{"compound": "adsorbate-free CoSi2(111) cut to expose an intact Si-Co-Si sandwich layer", "system": "F atom (in F4Mo; bonded to Mo; one of 3 alike) of reacted MoF6 (split into F4Mo (on Co and Si) and 2 × F (on Si)), adsorption density 0.91 nm⁻²", "method": "RPBE ΔSCF on r²SCAN+rVV10 geometries", "remark": "not checked against measurements; other products may be lower", "BE(F 1s) + Φ(adsorbate-free surface) − BE(F 1s, F bonded to Mo in MoF6 gas) [eV]": -3.52}
{"compound": "Cl-terminated Ge(001)-(2×1)", "system": "reaction H2(g) + Cl* → H* + HCl(g) (exchange with a surface group; the two bonds swap partners) at a surface Ge atom, in-plane supercell area 2.56 nm²", "method": "transition-state theory on HSE06-D3(BJ)//r²SCAN+rVV10", "remark": "not checked against measurements", "lg(r/s⁻¹) per free surface site, gas → TS, 1 Torr, 300 °C": -10.7, "lg(r/s⁻¹) per free surface site, gas → TS, 1 Torr, 400 °C": -8.5, "lg(r/s⁻¹) per free surface site, gas → TS, 1 Torr, 500 °C": -6.8}